Formula	System	Theory	Remark	Defect formation energy E_f for q = -1 [eV]
interstitial H near the interface of HfSiO4 on Si(001)	0.1 Å into the Si from interface 1, the upper (001) face of Si against HfSiO4, bonded to 1 O at charge +1, bonded to 1 Si at charge -1, Fermi level at the VBM of Si, against H2 molecules	r²SCAN	one site in one model; its depth differs with its charge; not checked against measurements	1.29